We ran PET-MAD (a learned potential, unrelaxed) on Sb_Si at the a-Ti₀.₅₀Si₀.₅₀/Si contact (plane 3, site 1, 4 Si neighbours, sample 7) and found that its segregation energy ΔE_seg vs. bulk is 0.436 eV.